First-principles data

Crystal, Symmetry, Case, Method, EA [eV]
monoclinic SrAsH (110) surface, "P2_1/m, no. 11", 9.5-Å-thick slab, HSE06, 2.4
Cu2CrS4, -, "neutral vacant Cu site in a sheet, supercell of 28 atoms", PBEsol, 5.4